{"compound": "2-atom Au cluster on the bare TiC(100) surface", "system": "unreacted with the surface", "method": "PBEsol", "remark": "the same calculation in r2SCAN+rVV10 missed its lab check", "energy of the heaped or upright form less the flat-lying form [eV]": 0.18}
{"compound": "a-InGaZnO4 containing one V_O (cooling rate = 270 K/ps)", "system": "realization no. 4 of the 168-atom cell, electron chemical potential at the CBM, atomic reference ½O2", "method": "HSE06 (relaxed in HSE06)", "remark": "a learned potential made the glass; not checked against measurements; corrected for the glass's own relaxation", "lowest formation energy plus long-range migration barrier (charge +2) [eV]": 3.60}
{"compound": "bare Si(100), with buckled dimers (p(2×2))", "system": "N atom (in C2H6N; bonded to 2 C, and to Si of the surface) of the adsorbed product of the step SiMe3(NMe2) → SiMe3* + NMe2*, coverage 0.85 per nm²", "method": "r2SCAN ΔSCF on r2SCAN+rVV10 geometries", "remark": "its lab check passed, but had no case like this; the product may have lower forms", "core-level N 1s binding energy (from the vacuum level of the adsorbate-free surface, calibrated to one measured line) [eV]": 403.09}
{"compound": "HfCp(NMe2)3 adsorbed on hydroxylated wurtzite ZnO(10-10), with 3.0 terminal OH, 3.0 bridging OH and 3.0 H2O per nm²", "system": "coverage 0.75 × 10¹⁴ cm⁻², molecular state", "method": "r2SCAN+rVV10", "remark": "at best metastable, as a reacted form is lower in r2SCAN+rVV10", "net Bader charge on the adsorbate [e]": 0.05, "vacuum level shift on adsorption [eV]": -0.22}
{"compound": "protonolysis reaction SiH2I2(g) + HI(g) → SiHI3(g) + H2(g)", "method": "CCSD(T)//ωB97X-D3(BJ)", "remark": "the same calculation in ωB97M-V missed its lab check on activation energies; its basis overbinds saddles with such heavy atoms, so the barrier is probably too low", "activation enthalpy at 298 K (from separated reactants, singlet path) [kJ/mol]": 162.4}
{"compound": "amorphous SiO2 surface with an OH density of 4.1 nm⁻²", "system": "reaction O-H* + MoCl5 → O-MoCl4* + HCl at a full inhibitor layer of butyltrihydroxysilane (bound by Si(nBu)(OH)3 + H* → SiC4H11O2* + H2O; 2.8 per nm²), less one molecule per cell,, 1.45 nm² surface unit cell, gas-phase pressure of 10 Pa", "method": "transition-state theory on optB88-vdW//r2SCAN+rVV10", "remark": "not checked against measurements; one patch of a glass that a learned potential made; the slab has a lower form; with estimated vibrations", "log10 of the net rate per site in s⁻¹, ignoring competing reactions (250 °C)": 0.1, "log10 of the net rate per site in s⁻¹, ignoring competing reactions (400 °C)": 0.0, "log10 of the net rate per site in s⁻¹, ignoring competing reactions (550 °C)": -0.3}
{"compound": "*CH3CCH + *O → *CH3CC + *OH on Mo(321)", "method": "RPBE//rev-vdW-DF2", "remark": "not checked against measurements", "reaction energy (each species adsorbed separately) [eV]": 0.48}
{"compound": "OH⁻ attack on a Ga(OH)2(H2O)-AsH2 cluster representing GaAs with Ga–As bond rupture in aqueous medium", "system": "3 further explicit waters, etchant at 1 mol/L, an alternative to the lowest path found, hydrolysis", "method": "PBE0-D3(BJ)/SMD//B3LYP-D4", "remark": "this method missed its lab check; the metal has fewer neighbors than in many solids, so may react far more easily than its film; the metal may hold too few waters; ωB97M-V's barriers on metals are below measured ones", "Gibbs energy barrier at 25 °C (largest rise from the reactants or any minimum reached first) [kJ/mol]": 108.6}
{"compound": "cubic W", "space_group": "Im-3m", "system": "(112)[-1-11] shear superimposed on a constant hydrostatic tensile stress of 2 GPa, other stress components relaxed, stress and strain relative to the hydrostatic state", "method": "r2SCAN", "true shear stress (at 19.2% shear strain) [GPa]": 18.5, "true shear stress (at 21% shear strain) [GPa]": 17.8}
{"compound": "rutile TiO2 supercell (8 formula units) containing 1 oxygen vacancy and 2 Y substituting for Ti", "system": "most stable of the arrangements considered, (001) epilayer, 0% equibiaxial strain, symmetry Imm2, ideal rutile lattice directions (a ≤ b), one domain at 0 K, strain held constant", "method": "PBEsol", "remark": "the same calculation in r2SCAN+rVV10 missed its lab check; undoped rutile TiO2 comes out much too soft", "mean static permittivity": 35.3, "static permittivity normal to the film": 45.3, "static permittivity along a": 30.3, "static permittivity along b": 30.3, "static permittivity along c": 45.3}
{"compound": "fcc Cu Σ3(111)[1-10] symmetrical tilt grain boundary with Mg solute", "system": "1 solute atom per 0.66 nm²", "method": "PBEsol", "remark": "the same calculation in r2SCAN missed its lab check", "segregation energy from a substitutional site in bulk Cu (negative if bound) (most stable site) [eV]": 0.00}
{"compound": "the gas-phase dissociative ionization e⁻ + SiHBrI → SiBrI⁺ + H + 2 e⁻", "method": "PBE0-D3(BJ)//ωB97X-D3(BJ)", "remark": "not checked against measurements", "thermochemical threshold energy at 0 K [eV]": 10.94}
{"compound": "scission of surface-bound CH3C(C)CC(CH)CH3 into surface-bound CH3C(C)CCCH3 and CH on Ru(10-11)", "method": "harmonic transition-state theory on rev-vdW-DF2", "remark": "this method missed its lab check on barriers", "log10 of the forward rate constant in s⁻¹ (200 °C)": 7.0, "log10 of the forward rate constant in s⁻¹ (300 °C)": 8.1, "log10 of the forward rate constant in s⁻¹ (400 °C)": 8.8, "log10 of the backward rate constant in s⁻¹ (300 °C, per site at unit coverages)": -0.1}
{"compound": "m-HfO2", "system": "zirconium–oxygen defect pair (Zr_Hf–O_i), defect charge 0, O site with CN = 3, C1 point symmetry", "method": "r2SCAN", "bond length O-O (at the defect) [Å]": 1.481, "net spin moment [μB]": 0}
{"compound": "c-Ge (Fd-3m) at a substitutional N doping level of 3.4×10²⁰ cm⁻³ (atomic fraction 0.781%)", "system": "neutral dopants in a periodic supercell, undoped r2SCAN lattice parameters, without SOC, CBM taken at L", "method": "TASK on r2SCAN geometries", "remark": "not checked against measurements", "calculated mean energy of the impurity band in the gap (above the valence band edge) [eV]": 0.38, "calculated bottom of the impurity band in the gap (above the valence band edge) [eV]": 0.00, "calculated top of the impurity band in the gap (above the valence band edge) [eV]": 0.55, "filling of the impurity band in the gap [%]": 50, "share on N of the impurity band in the gap [%]": 11, "share on N's neighbors of the impurity band in the gap [%]": 28}
{"compound": "wurtzite GaN", "space_group": "P63mc", "system": "interstitial W, net spin 0 μB at charge +4 and 1 μB at charge +3, in a metastable form at charge +4", "method": "r2SCAN", "remark": "such barriers missed their lab check, and real ones can be far lower", "Marcus capture barrier (electron capture at charge +4) [eV]": 0.80, "classical capture barrier from the configuration-coordinate curves (hole capture at charge +3) [eV]": 0.03, "Marcus capture barrier (hole capture at charge +3) [eV]": 0.03}
{"compound": "the gas-phase abstraction SiH3Cl + H → SiH3 + HCl", "method": "ωB97X-D3(BJ)", "reaction entropy at 298 K and 1 bar [J/(mol K)]": 38.5, "zero-point contribution to the reaction enthalpy [kJ/mol]": 4.5}
{"compound": "free-standing ML β-ZrNCl containing one C_Cl point defect", "method": "r2SCAN+rVV10+SOC", "remark": "such values missed their lab check", "transition level above valence band (0/-1) [eV]": 2.31, "transition level below conduction band (0/-1) [eV]": -0.12, "transition level relative to the vacuum level (0/-1) [eV]": -4.63, "transition level above valence band (-1/-2) [eV]": 3.04, "transition level below conduction band (-1/-2) [eV]": -0.85, "transition level relative to the vacuum level (-1/-2) [eV]": -3.90}
{"compound": "F on O's site in amorphous In-Ga-Zn oxide (In:Ga:Zn = 1:2:1)", "system": "charge -1, as a fluoride ion, with two electrons trapped near it, with F bonded to Ga at 1.85 Å, In at 2.32 Å", "method": "r2SCAN", "remark": "a learned potential made the glass; in a larger cell the conduction band may take its electrons", "highest harmonic wavenumber of the defect's atoms, with the host held [cm-1]": 490, "Bader charge of that F [e]": -0.80}
{"compound": "one Mn atom on free-standing monolayer 1H-NbS2 with one S vacancy in the upper face", "system": "where it lands from above", "method": "rev-vdW-DF2", "Bader charge of Mn [e]": 0.56, "Hirshfeld moment of Mn [μB]": 4.01, "net spin moment [μB]": 4.17, "shortest Mn-S distance [Å]": 2.32, "shortest Mn-Nb distance [Å]": 2.77}
{"compound": "interface-adjacent O vacancy for o-Hf0.5Zr0.5O2(100) on a-Al2O3", "system": "a-Al2O3 side, 0.0 Å from interface 1, local coordination 2 Al + 1 Hf + 1 Zr", "method": "HSE06", "remark": "one site in one model; shallow levels aren't counted; a lower structure may be missing", "stable charge with the Fermi level at the VBM of orthorhombic Hf0.5Zr0.5O2 [e]": 2, "stable charge with the Fermi level at the CBM of orthorhombic Hf0.5Zr0.5O2 [e]": -1}
{"compound": "m-ZrO2", "system": "tantalum interstitial (Ta_i)", "method": "r2SCAN with HSE06 band edges", "remark": "a lower state may be missing; an unsure finite-size correction", "zero phonon line (electron capture at charge +5) [eV]": 2.94, "relaxation energy (electron capture at charge +5) [eV]": 0.93, "mean phonon energy (electron capture at charge +5) [meV]": 72, "lower bound on the Huang Rhys factor (electron capture at charge +5)": 13.0, "classical barrier to nonradiative capture (electron capture at charge +5) [eV]": 1.09, "emission width at 300 K (electron capture at charge +5) [eV]": 0.65}
{"compound": "electron-induced heterolytic cleavage of gas-phase Sn(OH) into the Sn cation and the OH anion", "method": "ωB97M-V//ωB97X-D3(BJ)", "remark": "not checked against measurements", "thermochemical threshold energy at 0 K [eV]": 9.05}
{"compound": "YH⁻ formation by electron attachment to gas-phase YH2 with loss of a neutral hydrogen atom", "method": "B2GP-PLYP-D3(BJ)//ωB97X-D3(BJ)", "remark": "not checked against measurements; spin-contaminated", "thermochemical threshold energy at 0 K [eV]": 2.35}